Ag3AsSe3 (No. 161), biaxial ε∥ = +1.5%, (0001) plane | DFT-PBEsol | calculated smallest direct gap: 0.811 eV
BeZnSe2 (No. 156) | revPBE (remark: doubtful; without LO-TO splitting) | highest zone-center phonon: 686 cm-1